interstitial H near the Al₂O₃/Si(001) interface (1.0 Å on the a-Al₂O₃ side of interface 2, the lower (001) face of Si, +1 state bonded to 1 O, -1 state bonded to 1 Si) was studied in HISS (remark: one site in one model; one charge is only metastable; its rebonding leaves an atom further out short of a bond; its depth differs with its charge; the same calculation in HSE06 missed its lab check), where its ε(0/-1) − E_VBM, Si equals -0.18 eV. Within optB88-vdW//rev-vdW-DF2, Si₃H₈(ads) → SiH₃SiH₂(ads) + SiH₃(ads) on the Si-terminated (110) surface of Mo₃Si at a CO precoverage of 3.0 nm⁻² (A = 1.35 nm²) (remark: not checked against measurements; it may split as it lands; an adsorbate has partly split) is found to have a surface reaction energy ΔE, each adsorbate in its own cell of -0.83 eV.